Simulation summary

α-cristobalite SiO2(101) with 4.9 single silanols per nm², reaction O-Co(iPr-amd)* + H2O + H2O → O-Co(OH)* + HiPr-amd + H2O (co-reactant's ligand exchange; following O-H* + Co(iPr-amd)2 → O-Co(iPr-amd)* + HiPr-amd; the grafted Co is bonded to one O and one OH of the surface; iPr-amd = N,N'-diisopropylacetamidinato), 1.63 nm² cell | r2SCAN+rVV10 (remark: this method missed its lab check on barriers; the reference surface isn't in its lowest form; the reference surface relaxed to a lower form) | activation barrier (from the adsorbed state): 0.26 eV | transition-state energy (relative to the separated reactants): -1.14 eV | reverse barrier (from the adsorbed products): 0.31 eV | overall barrier (largest rise from any state to a later one, desorption included): 2.40 eV
(110) surface of germanium with one F atop every top-layer Ge atom, etch step Cl2(g) → Cl (on its neighbour Ge) + Cl (on the site's own Ge), with the surface's Ge-Ge (the named bond) parted (the first reaction of Cl2 near the Ge-Ge chain bond of (*Ge)(*GeF)GeF2; once the site has reacted with 1 F2), 1.36 nm² surface cell | RPBE//r2SCAN+rVV10 (remark: r2SCAN+rVV10 missed its lab check on barriers; another bond may react more easily) | activation barrier (from the adsorbed state): 0.53 eV | transition-state energy (relative to the separated reactants): 0.65 eV | reverse barrier: 1.60 eV | overall barrier (largest rise from any state to a later one): 0.65 eV
otherwise H-passivated Si(001)-2×1 surface with rebonded SB steps, reaction SiH3Cl(g) → SiH2Cl* + H* (dissociative adsorption) at the two atoms of the upper terrace's last dimer (bare Si and bare Si), 4.73 nm² surface cell | rev-vdW-DF2//r2SCAN+rVV10 (remark: r2SCAN+rVV10 missed its lab check on barriers) | activation barrier (from the adsorbed state): 0.30 eV | transition-state energy (relative to the separated reactants): -0.01 eV | reverse barrier: 2.09 eV | overall barrier (largest rise from any state to a later one): 0.30 eV
β-phase Si3N4(0001) at coverages of 6.0 NH2 nm⁻² and 6.0 NH nm⁻², reaction N-Ti(NMe2)3* + N2H4 → N-Ti(NMe2)2(NHNH2)* + HNMe2 (co-reactant's ligand exchange; following N-H* + Ti(NMe2)4 → N-Ti(NMe2)3* + HNMe2; the grafted Ti is bonded to one NH of the surface), 1.50 nm² supercell | HSE06-D3(BJ)//r2SCAN+rVV10 with a ωB97M-V cluster correction (remark: r2SCAN+rVV10 missed its lab check on barriers) | activation barrier (from the adsorbed state): 1.10 eV | transition-state energy (relative to the separated reactants): 0.49 eV | reverse barrier (from the adsorbed products): 0.41 eV | overall barrier (largest rise from any state to a later one, desorption included): 1.10 eV